When O incorporated interstitially just under the mixed Ni–Si termination of NiSi(010) (b < a < c setting, least strongly bound O of an adlayer of 5.2 nm⁻² (3/cell), others kept on the surface, lowest-energy subsurface site ≤ 2.15 Å deep) is calculated with BEEF-vdW on rescaled rev-vdW-DF2 geometries (remark: the same calculation in rev-vdW-DF2 missed its lab check on pure metals; a whole plane shifted sideways, so it may depend on the slab's size; metastable, as a structure with a displaced host atom lies lower), the energy relative to the O adatom is 1.90 eV. We ran BEEF-vdW on rescaled rev-vdW-DF2 geometries on O incorporated interstitially just under the mixed Al–Ru termination of RuAl(110) (most favorable subsurface site in the 2.15–4.3 Å depth range for the most weakly adsorbed atom at a coverage of 10.5 O atoms per nm² (8 per supercell), the rest left on the surface) (remark: the same calculation in rev-vdW-DF2 missed its lab check on pure metals) and found that its energy relative to the O adatom is 1.76 eV.